Compound; Symmetry; System; Functional; Remark; Surface energy [J m⁻²]
Au10Ga2Al33N35; P3m1; (0001) surface; PBEsol; -; 0.99
CdGa2O4; R3m; (01-15) surface; PBEsol; -; 0.95
CdSb2; P2_1/c; (010) surface; r2SCAN+rVV10; -; 0.46
YMg5Al9C10; Cm; (100) surface; r²SCAN; -; 1.78
Bi8Zr3Ti5O28; P1; (100) surface; r²SCAN; -; 0.78
BePt4S5; P4_2/m; (211) surface; r²SCAN; -; 0.83
HfZrSi2; Amm2; (111) surface; r²SCAN; -; 1.60
Ga3AsS3; Cm; (010) surface; r2SCAN+rVV10; -; 0.77
ZnIr2Se4; Fd-3m; (311) surface; r2SCAN+rVV10; may be polar; 1.16
Zr3O2; Amm2; (031) surface; PBEsol; -; 1.73
PF3; P6_3mc; (10-10) surface; r2SCAN+rVV10; -; 0.07
Ta6InSb; Pm-3; (321) surface; r²SCAN; -; 2.25
Hf2ZrB4N; R-3m; (01-15) surface; r²SCAN; -; 2.75
PbGe5O12; P-31m; (10-12) surface; r²SCAN; -; 1.08
Zr5Si4; P4_12_12; (112) surface; r²SCAN; -; 2.14
MgPo; P6_3/mmc; (10-13) surface; r2SCAN+rVV10; -; 0.48
Cd3Si6As8; P4_332; (110) surface; r2SCAN+rVV10; -; 0.82
Ir5Sn6Bi; I4mm; (112) surface; r²SCAN; -; 1.16
CoNi4; I4/m; (231) surface; r²SCAN; -; 2.46
CdZnSi2As4; I-4; (101) surface; r²SCAN; -; 0.72
NbO2; I4_1/amd; (102) surface; r²SCAN; -; 1.10
VFe5AlSi3; R3m; (10-17) surface, treated as non-magnetic; r²SCAN; may be polar; 2.86
Sc3CN; P3m1; (0001) surface; r²SCAN; -; 1.30
V4N5; P6_3/mmc; (0001) surface; PBEsol; -; 2.43